Calculated properties

1. Y3Co2Si4 (C2/m): DFT-r2SCAN d ln μ/d ln V of the magnetic moment μ 4.60, bulk modulus 106 GPa
2. Fe15Si (Pm-3m): DFT-r2SCAN Bader partial charge averaged over Fe sites 0.03 e, Bader partial charge averaged over Si sites -0.38 e
3. Na2LiInBr4 (Cmcm): r2SCAN+rVV10 shifted to the HSE06 gap static index of refraction (electronic only) 1.89, high-frequency dielectric constant 3.56, n(589 nm) 1.95, long-wavelength birefringence 0.024, birefringence (λ = 589 nm) 0.026, V-number 19
4. BaZn2SbAs (P4/nmm): DFT-r2SCAN shear modulus 24.0 GPa, elastic modulus 62.7 GPa, Poisson's ratio σ 0.31, ρ 6.32 g cm⁻³, bulk modulus 53.6 GPa, universal elastic anisotropy index 0.98
5. Zr3PtP (Cmcm): DFT-r2SCAN R at λ = 450 nm 41 %, R at λ = 550 nm 54 %, R at λ = 633 nm 60 %, R at λ = 650 nm 60 %
6. Ni(H3PO4)2(H2PO4)2 (P-1): r2SCAN+U+rVV10 on-site magnetic moment m_Ni 1.75 μB
7. MgZrIr4Zn2 (P4/mmm): DFT-r2SCAN resistivity × MFP, worst axis 12.1 ×10⁻¹⁶ Ω m²
8. La3Ni13B2 (P6/mmm): DFT-r2SCAN C11 238 GPa, C12 106 GPa, C13 100 GPa, C33 271 GPa, C44 65.0 GPa
9. C18H22N8O2S2 (P-1): r2SCAN+rVV10 shifted to the HSE06 gap principal refractive index at 589 nm (axis close to the bc-plane normal) 1.56, refractive index at 589 nm in a direction 11° from the b axis 1.94, refractive index at 589 nm at 28° to the c axis 2.04
10. Sc4RhGe8 (Pmm2): DFT-r2SCAN L* 78, redness (a*) 0.00, CIE 1976 b* coordinate 1, colour coordinate C* (CIELAB) 1
11. Pb4ZrTi3O12 (I4mm): DFT-HSE06 calculated fundamental gap including spin–orbit effects 3.24 eV
12. ScTiRu2 (Fm-3m): DFT-r2SCAN Bader partial charge averaged over Sc sites 1.48 e, Bader partial charge averaged over Ti sites 1.40 e, Bader partial charge averaged over Ru sites -1.44 e
13. Ag5Au3 (Cmmm): DFT-r2SCAN bare Drude plasma energy 8.07 eV, lowest principal unscreened plasma frequency 7.95 eV, localized surface plasmon resonance quality factor −ε_1/ε_2 at 633 nm 7.3, solar absorptance at zero transmittance 14 %, visible transmittance T_vis at a film thickness of 10 nm 62 %, spectral width of the hyperbolic regime 0.00 eV
14. Fr2AgAmCl6 (Fm-3m): r2SCAN+rVV10 average QTAIM atomic volume of Fr 42.7 Å³, average QTAIM atomic volume of Ag 18.5 Å³, average QTAIM atomic volume of Am 19.3 Å³, average QTAIM atomic volume of Cl 31.7 Å³
15. MgAu5As (P4/mmm): DFT-r2SCAN average QTAIM atomic volume of Mg 5.6 Å³, average QTAIM atomic volume of Au 21.4 Å³, average QTAIM atomic volume of As 17.6 Å³
16. C18H15N3O4 (P-1): r2SCAN+rVV10 average QTAIM atomic volume of C 9.6 Å³, average QTAIM atomic volume of H 6.3 Å³, average QTAIM atomic volume of O 15.9 Å³, average QTAIM atomic volume of N 12.4 Å³
17. LaRh3Si2 (P6/mmm): DFT-r2SCAN lanthanum 5d occupation number per atom 2.1, band center ε_5d − E_F of occupied La states -3.03 eV, lanthanum 4f occupation number per atom 0.2, band center ε_4f − E_F of occupied La states -2.24 eV, rhodium 4d occupation number per atom 8.4, band center ε_4d − E_F of occupied Rh states -3.12 eV
18. RbKHgO (Imm2): r2SCAN+rVV10 shifted to the HSE06 gap calculated absorption onset relative to the band gap 0.57 eV, energy at which direct absorption first reaches 10 per micrometre 1.76 eV, ideal solar cell efficiency for a 0.5 μm thick absorber with direct absorption only 16.7 %
19. Cs3SbBr2F6 (C2/m): DFT-r2SCAN atomic volume 33.5 Å3/atom
20. LiFe(AsO4)(OH) (P-1): r2SCAN+U average QTAIM atomic volume of Li 3.2 Å³, average QTAIM atomic volume of Fe 7.6 Å³, average QTAIM atomic volume of H 2.0 Å³, average QTAIM atomic volume of As 7.5 Å³, average QTAIM atomic volume of O 14.7 Å³
21. Cs3PbGe2Br9 (P-3m1): r2SCAN+rVV10 m_e* 0.25 m_0
22. IrBiSb (P21/c): DFT-r2SCAN Bader partial charge averaged over Ir sites -0.81 e, Bader partial charge averaged over Bi sites 0.40 e, Bader partial charge averaged over Sb sites 0.40 e
23. Li2FeWO6 (P1): r2SCAN+U magnitude of m_s(Fe) with SOC 3.34 μB
24. CuHg2GaTe4 (I-42m): r2SCAN+rVV10 C11 63.5 GPa, C12 41.2 GPa, C13 42.1 GPa, C33 66.4 GPa, C44 25.1 GPa, C66 26.3 GPa
25. Ba2Cu2In (Cmmm): DFT-r2SCAN resistivity × MFP, worst axis 24.0 ×10⁻¹⁶ Ω m²
26. Y4MgMn3O12 (P-1): r2SCAN+U electric field gradient V_zz at Mg -0.91 ×10²¹ V/m², electric field gradient asymmetry η at the magnesium nucleus 0.95, absolute value of eQV_zz/h at the magnesium nucleus 4.40 MHz, highest Mg NQR frequency 1.17 MHz
27. InBi3 (C222): r2SCAN+rVV10 ΔH_f 0.05 eV per atom
28. cubic CsGeBr3 (Pm-3m): r2SCAN+rVV10 shifted to the HSE06 gap static index of refraction (electronic only) 2.66, high-frequency dielectric constant 7.06, n(589 nm) 2.98, energy at which direct absorption first reaches 1 per micrometre 0.90 eV, calculated absorption onset relative to the band gap 0.04 eV, energy at which direct absorption first reaches 10 per micrometre 1.91 eV
29. Ca3Cu2Ge4 (C2/m): DFT-r2SCAN C11 97.1 GPa, C12 39.0 GPa, C13 44.3 GPa, C22 142 GPa, C23 44.2 GPa, C33 110 GPa
30. NiInS2 (Cc): DFT-HSE06 calculated smallest direct gap 0.24 eV
31. CsTlCuCl6 (C2): DFT-HSE06 magnitude of the largest Cu magnetic moment within atomic spheres 0.66 μB
32. ZrBr (R-3m): r2SCAN+rVV10 interband part of Im ε(ω) at a photon energy of 0.5 eV 9.7, interband part of Im ε(ω) at a photon energy of 0.75 eV 7.7, interband part of Im ε(ω) at a photon energy of 1 eV 5.6, interband part of Im ε(ω) at a photon energy of 1.25 eV 4.9, interband part of Im ε(ω) at a photon energy of 1.5 eV 5.4, interband part of Im ε(ω) at a photon energy of 2 eV 6.3